Calculated properties

According to PET-OMat-S (machine-learned potential), trigonal Al$_{2}$Fe$_{3}$Ge (space group P$\bar{3}$m1, no. 164) has a mean atomic volume of 11.8 Å^3/atom.